We ran HSE06 on a pair made of Sc at the Zr position and an O vacancy defect (ScZr–VO) in m-ZrO₂ (charge +2, spin 1/2, on the O site with 3 Zr at a mean 2.09 Å, about C1 symmetry, nucleus: Sc with 6 O at 2.04 to 2.17 Å, part of the defect, 2.17 Å from the atom with the most spin) (remark: transition-metal guests' couplings missed their lab check) and found that its isotropic ⁴⁵Sc hyperfine coupling a is -12.8 MHz and its axial ⁴⁵Sc hyperfine coupling b (A∥ = a + 2b) is 1.69 MHz.
When Sc on Si's site next to interstitial F in 4H-SiC in P63mc (4H polytype, charge +1, spin 1/2, on the quasi-cubic site of Si, about Cs symmetry, nucleus: Sc with 1 F at 1.88 Å, 4 C at 2.06 to 2.20 Å and 3 Si at 2.60 Å, part of the defect, 2.17 Å from the atom with the most spin) is calculated with HSE06 (remark: transition-metal guests' couplings missed their lab check), the isotropic ⁴⁵Sc hyperfine coupling a is 28.9 MHz and the axial ⁴⁵Sc hyperfine coupling b (A∥ = a + 2b) is 28.1 MHz.
We ran r2SCAN on HSE06 geometries on a pair made of Sc at the Al position and Ti at the Al position (ScAl–TiAl) in AlN (charge 0, spin 1/2, about Cs symmetry, nucleus: Sc with 4 N at 2.03 to 2.09 Å, part of the defect, 3.12 Å from the atom with the most spin) (remark: transition-metal guests' couplings missed their lab check) and found that its isotropic ⁴⁵Sc hyperfine coupling a is -5.06 MHz and its axial ⁴⁵Sc hyperfine coupling b (A∥ = a + 2b) is 3.23 MHz.